DFT results

formula & system & theory & remark & result \\
\hline
α-aluminium oxide & carbon–hydrogen complex (C$_{\mathrm{Al}}$–H$_{\mathrm{i}}$), charge +1, spin 1/2, about C1 symmetry, nucleus: Al with 6 O at 1.82 to 2.22 Å, 3.23 Å from the atom with the most spin & HSE06 & this charge is never the stable one & ²⁷Al nuclear quadrupole coupling constant (NQCC) 5.54 MHz; EFG asymmetry parameter η 0.78; Voronoi spin population of the atom 0.006 electrons; net s-electron spin within the atom's projector augmented-wave sphere 0.001 electrons; N$_{p}$↑ − N$_{p}$↓ in the atom's PAW sphere 0.002 electrons; integrated d spin density inside the atomic PAW sphere 0.001 electrons \\
w-aluminium nitride & carbon–vacancy complex (CN–VN), charge +1, spin 1/2, about Cs symmetry, nucleus: Al with 2 N at 1.84 Å and 1 C at 1.85 Å, 3.47 Å from the atom with the most spin & DD-PBE0 on HSE06 geometries & - & ²⁷Al nuclear quadrupole coupling constant (NQCC) 28.2 MHz; Voronoi spin population of the atom 0.057 electrons \\